Rb2CoF6 (space group #225); SCAN; largest local spin magnetic moment μ_spin 3.457 μB